Computed values

NaSb (P21/c), (001) surface, 11.0 Å film by DFT (PBEsol) -> average nearest-neighbor distance 3.024 angstrom, z_max − z_min of the slab's atomic positions 9.522 angstrom, shortest interatomic distance 2.861 angstrom